Tc5CoIr2 in Amm2, neutral Co vacancy by DFT (r2SCAN) → ΔM_tot per vacancy 0.70 μB
Co4Ni5Bi2S8 in C2/m by r²SCAN+rVV10 → ΔHf -0.36 eV per atom
GaInZnP4H4 in I-4 by hybrid DFT (HSE06) → calculated lowest direct bandgap 2.83 eV, ρ 3.18 g cm⁻³
ZrScC in R-3m, O as a dilute alloying solute by DFT (r2SCAN) → enthalpy of solution of O substituting for C -6.97 eV, E_sol(O_C) at the solubility limit -0.12 eV, misfit volume of substitutional oxygen on the carbon sublattice -5.6 Å^3
Y7Cu16TiO32 in P1 by r²SCAN+U → K0 175 GPa
BaCs2(10-16) in P63/mmc by r²SCAN+rVV10 → work function 2.07 eV
Ca2PbSnS6O24 in R3 by r²SCANh → ΔHf -1.73 eV per atom
PdCo2Ca3N2 in P-4m2, elements: metals by DFT (r2SCAN) → lowest formation energy of an AB + BA antisite defect pair 2.13 eV